crystal  symmetry  system  theory  remark  residual resistivity ρ<sub>0</sub> [micro-ohm cm]  residual electrical resistivity normalized by defect concentration [μΩ cm per % of sites]
Ti  P6<sub>3</sub>/mmc, #194  H atoms randomly occupying interstitial sites, 12.0 per 100 lattice sites, atoms at rest, averaged over directions  r²SCAN + Kubo-Greenwood on PBEsol geometries  not checked against measurements; the extrapolation to zero broadening is over 20% unsure  42.7  3.6